- Ba2BeN2 (I4/mmm), +1.5% uniaxial strain along [100], other dimensions held: DFT-PBEsol lowest zone-center optical phonon frequency (negative if imaginary) 61.75 cm^-1